Q: What does DFT-PBEsol give for a sheet of Ga6Te3Se2S (remark: doubtful: the cell and its end members may not have kept one structure)?
A: The ΔE_mix vs. isostructural 2D Ga2TeSe and 2D Ga2TeS is -1.648 meV atom⁻¹.